Computed values

- 4H-SiC (P63mc), Au on Si's site, 4H polytype, charge +1, spin 1, on the hexagonal site of Si, about Cs symmetry, nucleus: C with 3 Si at 1.87 to 1.90 Å and 1 Au at 2.09 Å, 3.45 Å from the atom with the most spin, mean of 2 alike: hybrid DFT (HSE06) (remark: the ground state is unsure) smallest-magnitude principal value of the ¹³C hyperfine tensor 0.48 MHz, A(¹³C) principal value (second largest in magnitude) -4.18 MHz, ¹³C hyperfine principal value Azz (largest in magnitude) 19.2 MHz, core polarisation term of the ¹³C isotropic HFCC -8.84 MHz